Relaxed structures from a DFT study of NO adsorbed on Ru(0001) precovered with 1.3 hfac per nm²

They can include metastable forms and reference structures, such as a clean host or a free molecule. Learned potentials proposed many of the starting structures, and made any amorphous part.

A slab (C10F12H2NO5Ru100), relaxed in rev-vdW-DF2 with the first 50 atoms held:
130
Lattice="13.5531 0 0 -6.7765 11.7373 0 0 0 25" pbc="T T F"
Ru 0 1.565 6
Ru 2.711 1.565 6
Ru 5.421 1.565 6
Ru 8.132 1.565 6
Ru 10.842 1.565 6
Ru -1.355 3.912 6
Ru 1.355 3.912 6
Ru 4.066 3.912 6
Ru 6.777 3.912 6
Ru 9.487 3.912 6
Ru -2.711 6.26 6
Ru 0 6.26 6
Ru 2.711 6.26 6
Ru 5.421 6.26 6
Ru 8.132 6.26 6
Ru -4.066 8.607 6
Ru -1.355 8.607 6
Ru 1.355 8.607 6
Ru 4.066 8.607 6
Ru 6.776 8.607 6
Ru -5.421 10.955 6
Ru -2.711 10.955 6
Ru 0 10.955 6
Ru 2.711 10.955 6
Ru 5.421 10.955 6
Ru 1.355 0.782 8.138
Ru 4.066 0.782 8.138
Ru 6.777 0.782 8.138
Ru 9.487 0.782 8.138
Ru 12.198 0.782 8.138
Ru 0 3.13 8.138
Ru 2.711 3.13 8.138
Ru 5.421 3.13 8.138
Ru 8.132 3.13 8.138
Ru 10.843 3.13 8.138
Ru -1.355 5.477 8.138
Ru 1.355 5.477 8.138
Ru 4.066 5.477 8.138
Ru 6.777 5.477 8.138
Ru 9.487 5.477 8.138
Ru -2.711 7.825 8.138
Ru 0 7.825 8.138
Ru 2.711 7.825 8.138
Ru 5.421 7.825 8.138
Ru 8.132 7.825 8.138
Ru -4.066 10.172 8.138
Ru -1.355 10.172 8.138
Ru 1.355 10.172 8.138
Ru 4.066 10.172 8.138
Ru 6.777 10.172 8.138
Ru 5.414 1.563 10.247
Ru -0.004 1.55 10.282
Ru 10.844 1.539 10.293
Ru 2.71 1.57 10.262
Ru 8.128 1.574 10.264
Ru -1.345 3.912 10.273
Ru 1.368 3.916 10.28
Ru 4.067 3.916 10.27
Ru 6.771 3.909 10.267
Ru 9.478 3.923 10.28
Ru -2.696 6.265 10.265
Ru 0.002 6.259 10.274
Ru 2.705 6.257 10.285
Ru 5.424 6.257 10.273
Ru 8.126 6.257 10.28
Ru -4.068 8.605 10.265
Ru -1.348 8.62 10.253
Ru 1.362 8.6 10.28
Ru 4.082 8.617 10.297
Ru 6.766 8.62 10.296
Ru -5.431 10.947 10.282
Ru 5.428 10.946 10.252
Ru -2.714 10.95 10.261
Ru 0.008 10.955 10.261
Ru 2.723 10.957 10.293
Ru 1.402 0.8 12.33
Ru 4.03 0.76 12.316
Ru 0.009 3.059 12.324
Ru 2.71 3.11 12.334
Ru 10.904 3.084 12.306
Ru 4.03 5.488 12.332
Ru 9.563 5.504 12.333
Ru 5.434 7.755 12.336
Ru 8.114 7.849 12.335
Ru 2.756 7.853 12.338
Ru 1.371 10.148 12.332
Ru -4.068 10.175 12.331
Ru -1.364 10.216 12.321
Ru 6.744 0.746 12.381
Ru 9.435 0.833 12.353
Ru 12.21 0.822 12.421
Ru 5.36 3.118 12.394
Ru 8.201 3.157 12.445
Ru -1.351 5.399 12.44
Ru 1.351 5.443 12.367
Ru 6.815 5.472 12.355
Ru -2.715 7.886 12.375
Ru 0.022 7.884 12.409
Ru 4.021 10.147 12.416
Ru 6.833 10.139 12.428
N 5.426 10.946 13.658
O 8.658 1.863 14.089
O 7.27 4.293 14.07
O 0.053 5.622 14.054
O -2.762 5.666 14.082
C 7.422 1.27 14.337
C 6.13 3.542 14.335
C -2.644 7.033 14.33
C 6.221 2.094 14.434
C -0.025 6.979 14.351
C -1.32 7.635 14.454
O 5.404 10.933 14.884
H 5.394 1.62 14.967
F 4.825 5.452 15.01
F 8.61 7.226 15.007
H -1.303 8.585 14.991
F 2.275 7.131 15.056
F 1.774 11.083 15.185
C 7.542 0.214 15.433
C 5.24 4.204 15.387
C 0.981 7.341 15.444
C -3.655 7.5 15.376
F 4.127 3.476 15.636
F -3.576 8.834 15.596
F -0.382 11.237 15.574
F 0.879 8.631 15.818
F 5.906 4.356 16.55
F 0.78 6.574 16.538
F 7.803 0.792 16.628
F -3.453 6.876 16.555

A slab (C10F12H2NO5Ru100), relaxed in rev-vdW-DF2 with the first 50 atoms held:
130
Lattice="13.5531 0 0 -6.7765 11.7373 0 0 0 25" pbc="T T F"
Ru 0 1.565 6
Ru 2.711 1.565 6
Ru 5.421 1.565 6
Ru 8.132 1.565 6
Ru 10.842 1.565 6
Ru -1.355 3.912 6
Ru 1.355 3.912 6
Ru 4.066 3.912 6
Ru 6.777 3.912 6
Ru 9.487 3.912 6
Ru -2.711 6.26 6
Ru 0 6.26 6
Ru 2.711 6.26 6
Ru 5.421 6.26 6
Ru 8.132 6.26 6
Ru -4.066 8.607 6
Ru -1.355 8.607 6
Ru 1.355 8.607 6
Ru 4.066 8.607 6
Ru 6.776 8.607 6
Ru -5.421 10.955 6
Ru -2.711 10.955 6
Ru 0 10.955 6
Ru 2.711 10.955 6
Ru 5.421 10.955 6
Ru 1.355 0.782 8.138
Ru 4.066 0.782 8.138
Ru 6.777 0.782 8.138
Ru 9.487 0.782 8.138
Ru 12.198 0.782 8.138
Ru 0 3.13 8.138
Ru 2.711 3.13 8.138
Ru 5.421 3.13 8.138
Ru 8.132 3.13 8.138
Ru 10.843 3.13 8.138
Ru -1.355 5.477 8.138
Ru 1.355 5.477 8.138
Ru 4.066 5.477 8.138
Ru 6.777 5.477 8.138
Ru 9.487 5.477 8.138
Ru -2.711 7.825 8.138
Ru 0 7.825 8.138
Ru 2.711 7.825 8.138
Ru 5.421 7.825 8.138
Ru 8.132 7.825 8.138
Ru -4.066 10.172 8.138
Ru -1.355 10.172 8.138
Ru 1.355 10.172 8.138
Ru 4.066 10.172 8.138
Ru 6.777 10.172 8.138
Ru 2.703 1.564 10.246
Ru 8.133 1.54 10.293
Ru 10.838 1.55 10.282
Ru -0.001 1.57 10.262
Ru 5.417 1.574 10.264
Ru -1.343 3.916 10.28
Ru 1.356 3.916 10.27
Ru 4.061 3.909 10.267
Ru 6.767 3.922 10.28
Ru 9.498 3.912 10.273
Ru -2.709 6.259 10.274
Ru -0.005 6.257 10.285
Ru 2.714 6.257 10.273
Ru 5.415 6.257 10.28
Ru 8.146 6.265 10.265
Ru -4.058 8.62 10.253
Ru -1.349 8.599 10.28
Ru 1.371 8.617 10.297
Ru 4.055 8.62 10.296
Ru 6.774 8.605 10.266
Ru -5.425 10.95 10.261
Ru 2.718 10.946 10.252
Ru 5.412 10.946 10.282
Ru -2.703 10.955 10.261
Ru 0.012 10.957 10.293
Ru 1.319 0.76 12.316
Ru 12.244 0.8 12.33
Ru -0.001 3.11 12.334
Ru 8.193 3.084 12.306
Ru 10.851 3.058 12.324
Ru 1.319 5.489 12.331
Ru 6.852 5.504 12.333
Ru 2.723 7.755 12.336
Ru 5.403 7.849 12.335
Ru 0.045 7.852 12.339
Ru -1.34 10.148 12.333
Ru -4.075 10.215 12.321
Ru 6.774 10.174 12.331
Ru 4.032 0.746 12.379
Ru 6.724 0.833 12.353
Ru 9.499 0.822 12.421
Ru 2.649 3.118 12.393
Ru 5.491 3.156 12.445
Ru -1.359 5.442 12.367
Ru 9.491 5.399 12.439
Ru 4.104 5.471 12.355
Ru -2.689 7.884 12.411
Ru 8.127 7.885 12.376
Ru 1.31 10.147 12.416
Ru 4.122 10.139 12.428
N 2.715 10.946 13.658
O 5.944 1.861 14.09
O 4.559 4.292 14.07
O -2.659 5.62 14.053
O 8.08 5.664 14.081
C 4.707 1.269 14.336
C 3.417 3.543 14.335
C 8.197 7.031 14.329
C 3.507 2.095 14.435
C -2.737 6.977 14.353
C -4.032 7.633 14.454
O 2.694 10.933 14.884
H 2.679 1.622 14.967
F 2.123 5.457 15.014
F 5.898 7.223 15.009
H -4.016 8.583 14.992
F -0.437 7.133 15.057
F -0.952 11.066 15.163
C 4.825 0.205 15.424
C 2.527 4.205 15.386
C -1.732 7.335 15.447
C 7.187 7.496 15.378
F 1.409 3.482 15.627
F 7.267 8.828 15.602
F -3.104 11.236 15.567
F -1.839 8.62 15.833
F -1.929 6.556 16.534
F 5.099 0.771 16.622
F 3.189 4.346 16.553
F 7.39 6.867 16.555

A slab (C10F12H2NO5Ru100), relaxed in rev-vdW-DF2 with the first 50 atoms held:
130
Lattice="13.5531 0 0 -6.7765 11.7373 0 0 0 25" pbc="T T F"
Ru 0 1.565 6
Ru 2.711 1.565 6
Ru 5.421 1.565 6
Ru 8.132 1.565 6
Ru 10.842 1.565 6
Ru -1.355 3.912 6
Ru 1.355 3.912 6
Ru 4.066 3.912 6
Ru 6.777 3.912 6
Ru 9.487 3.912 6
Ru -2.711 6.26 6
Ru 0 6.26 6
Ru 2.711 6.26 6
Ru 5.421 6.26 6
Ru 8.132 6.26 6
Ru -4.066 8.607 6
Ru -1.355 8.607 6
Ru 1.355 8.607 6
Ru 4.066 8.607 6
Ru 6.776 8.607 6
Ru -5.421 10.955 6
Ru -2.711 10.955 6
Ru 0 10.955 6
Ru 2.711 10.955 6
Ru 5.421 10.955 6
Ru 1.355 0.782 8.138
Ru 4.066 0.782 8.138
Ru 6.777 0.782 8.138
Ru 9.487 0.782 8.138
Ru 12.198 0.782 8.138
Ru 0 3.13 8.138
Ru 2.711 3.13 8.138
Ru 5.421 3.13 8.138
Ru 8.132 3.13 8.138
Ru 10.843 3.13 8.138
Ru -1.355 5.477 8.138
Ru 1.355 5.477 8.138
Ru 4.066 5.477 8.138
Ru 6.777 5.477 8.138
Ru 9.487 5.477 8.138
Ru -2.711 7.825 8.138
Ru 0 7.825 8.138
Ru 2.711 7.825 8.138
Ru 5.421 7.825 8.138
Ru 8.132 7.825 8.138
Ru -4.066 10.172 8.138
Ru -1.355 10.172 8.138
Ru 1.355 10.172 8.138
Ru 4.066 10.172 8.138
Ru 6.777 10.172 8.138
Ru 0.008 6.234 10.249
Ru 2.695 6.243 10.238
Ru -0.005 1.556 10.28
Ru 2.717 1.566 10.27
Ru 5.415 1.566 10.263
Ru 8.135 1.553 10.282
Ru 10.841 1.558 10.279
Ru -1.364 3.908 10.283
Ru 1.349 3.894 10.282
Ru 4.065 3.916 10.251
Ru 6.781 3.917 10.274
Ru 9.494 3.918 10.286
Ru -2.719 6.258 10.271
Ru 5.43 6.268 10.262
Ru 8.132 6.266 10.266
Ru -4.074 8.593 10.273
Ru -1.35 8.584 10.286
Ru 1.353 8.615 10.255
Ru 4.062 8.603 10.284
Ru 6.783 8.602 10.268
Ru -5.43 10.94 10.28
Ru -2.715 10.95 10.301
Ru 0.001 10.962 10.28
Ru 2.717 10.955 10.277
Ru 5.421 10.95 10.285
Ru 6.732 0.814 12.347
Ru 9.488 0.826 12.332
Ru 12.204 0.774 12.332
Ru -0.037 3.131 12.333
Ru 8.162 3.141 12.331
Ru 10.84 3.13 12.342
Ru 1.356 5.442 12.317
Ru 9.499 5.446 12.334
Ru -1.358 5.456 12.331
Ru 4.073 5.504 12.308
Ru 6.76 5.468 12.327
Ru -2.707 7.796 12.335
Ru 5.425 7.812 12.328
Ru -4.064 10.134 12.317
Ru -1.3 10.122 12.337
Ru 6.75 10.182 12.327
Ru 1.377 0.751 12.364
Ru 2.698 3.175 12.394
Ru 5.437 3.204 12.379
Ru -0.001 7.774 12.373
Ru 2.723 7.795 12.354
Ru 1.359 10.246 12.447
Ru 4.025 10.177 12.373
Ru 4.063 0.705 12.46
Ru 8.137 7.812 12.636
O 2.636 0.963 14.091
O 5.462 0.996 14.08
O -0.079 9.903 14.113
O 2.774 9.887 14.119
C 2.728 2.328 14.347
C 5.349 2.359 14.334
C 4.029 2.972 14.442
N 8.123 7.799 14.398
C 2.653 8.525 14.355
C 0.035 8.552 14.372
C 1.334 7.913 14.458
H 4.022 3.931 14.965
H 1.326 6.937 14.95
F 4.958 8.32 15.017
F -2.282 8.351 14.993
F 0.433 2.481 15.059
F 7.63 2.508 15.083
C 1.719 2.781 15.4
C 6.342 2.818 15.402
C 3.67 8.027 15.378
C -0.997 8.068 15.386
F 1.773 4.122 15.609
F 6.287 4.159 15.599
F -0.931 6.731 15.587
F 3.604 6.683 15.551
O 8.116 7.778 15.564
F 1.956 2.175 16.584
F 6.081 2.221 16.586
F 3.473 8.603 16.582
F -0.825 8.673 16.579

A slab (C10F12H2NO5Ru100), relaxed in rev-vdW-DF2 with the first 50 atoms held:
130
Lattice="13.5531 0 0 -6.7765 11.7373 0 0 0 25" pbc="T T F"
Ru 0 1.565 6
Ru 2.711 1.565 6
Ru 5.421 1.565 6
Ru 8.132 1.565 6
Ru 10.842 1.565 6
Ru -1.355 3.912 6
Ru 1.355 3.912 6
Ru 4.066 3.912 6
Ru 6.777 3.912 6
Ru 9.487 3.912 6
Ru -2.711 6.26 6
Ru 0 6.26 6
Ru 2.711 6.26 6
Ru 5.421 6.26 6
Ru 8.132 6.26 6
Ru -4.066 8.607 6
Ru -1.355 8.607 6
Ru 1.355 8.607 6
Ru 4.066 8.607 6
Ru 6.776 8.607 6
Ru -5.421 10.955 6
Ru -2.711 10.955 6
Ru 0 10.955 6
Ru 2.711 10.955 6
Ru 5.421 10.955 6
Ru 1.355 0.782 8.138
Ru 4.066 0.782 8.138
Ru 6.777 0.782 8.138
Ru 9.487 0.782 8.138
Ru 12.198 0.782 8.138
Ru 0 3.13 8.138
Ru 2.711 3.13 8.138
Ru 5.421 3.13 8.138
Ru 8.132 3.13 8.138
Ru 10.843 3.13 8.138
Ru -1.355 5.477 8.138
Ru 1.355 5.477 8.138
Ru 4.066 5.477 8.138
Ru 6.777 5.477 8.138
Ru 9.487 5.477 8.138
Ru -2.711 7.825 8.138
Ru 0 7.825 8.138
Ru 2.711 7.825 8.138
Ru 5.421 7.825 8.138
Ru 8.132 7.825 8.138
Ru -4.066 10.172 8.138
Ru -1.355 10.172 8.138
Ru 1.355 10.172 8.138
Ru 4.066 10.172 8.138
Ru 6.777 10.172 8.138
Ru 5.412 1.561 10.241
Ru 10.842 1.544 10.277
Ru 0.003 1.558 10.271
Ru 2.706 1.566 10.265
Ru 8.133 1.575 10.267
Ru -1.344 3.91 10.278
Ru 1.366 3.916 10.282
Ru 4.067 3.911 10.27
Ru 6.777 3.907 10.264
Ru 9.477 3.916 10.282
Ru -2.697 6.266 10.263
Ru 0 6.261 10.271
Ru 2.712 6.265 10.3
Ru 5.42 6.266 10.292
Ru 8.123 6.258 10.273
Ru -4.068 8.605 10.269
Ru -1.345 8.617 10.255
Ru 1.363 8.598 10.289
Ru 4.075 8.609 10.276
Ru 6.765 8.61 10.289
Ru 2.719 10.948 10.298
Ru 5.424 10.941 10.278
Ru -5.415 10.952 10.269
Ru -2.716 10.951 10.261
Ru 0.008 10.959 10.264
Ru 1.355 0.774 12.333
Ru 4.032 0.763 12.313
Ru 12.208 0.766 12.336
Ru 0.016 3.061 12.324
Ru 2.71 3.112 12.334
Ru 10.896 3.086 12.303
Ru 4.033 5.437 12.334
Ru 9.562 5.506 12.326
Ru 8.11 7.838 12.332
Ru -4.064 10.174 12.331
Ru -1.357 10.205 12.32
Ru 1.313 10.169 12.327
Ru 6.834 10.198 12.335
Ru 6.742 0.751 12.381
Ru 9.498 0.8 12.367
Ru 5.365 3.11 12.388
Ru 8.194 3.161 12.438
Ru -1.36 5.393 12.438
Ru 1.347 5.453 12.371
Ru 6.818 5.463 12.353
Ru 2.7 7.819 12.409
Ru 5.489 7.788 12.419
Ru -2.717 7.887 12.377
Ru 0.033 7.882 12.437
Ru 4.081 10.239 12.418
N 4.109 8.624 13.65
O 8.669 1.846 14.075
O 7.264 4.278 14.078
O 0.008 5.587 14.051
O -2.782 5.661 14.078
C 7.439 1.252 14.335
C 6.129 3.518 14.333
C -2.666 7.027 14.326
C 6.233 2.069 14.434
C -0.054 6.939 14.369
C -1.339 7.623 14.446
O 4.17 8.669 14.874
H 5.409 1.588 14.965
F 4.786 5.411 14.98
F 8.588 7.23 15.004
H -1.308 8.566 14.997
F 1.781 11.041 15.146
F 2.117 6.702 15.34
C 7.564 0.184 15.418
C 5.223 4.175 15.376
C -3.675 7.493 15.376
C 0.89 7.233 15.535
F 4.122 3.43 15.63
F -3.587 8.825 15.604
F -0.365 11.217 15.57
F 1.026 8.556 15.756
F 5.88 4.356 16.539
F 7.851 0.746 16.614
F -3.477 6.859 16.55
F 0.395 6.679 16.672
